Simulation summary

MACE-MPA-0 (machine-learned potential) gives NaLiNb2O6 [Cmmm] a formation energy from the elements of -2.5 eV atom⁻¹. LAK predicts that Pb2SrZr3O9 [P4/mmm] (remark: doubtful: it includes the strain energy of another functional's geometry) has a formation energy from the elements of -3.1 eV atom⁻¹. SCAN predicts that potassium dichloroargentate [P-3m1, trigonal] has a formation energy from the elements of -1.4 eV atom⁻¹. rev-vdW-DF2 gives Sn2CGe [P3m1, trigonal] a formation energy from the elements of 0.5 eV atom⁻¹.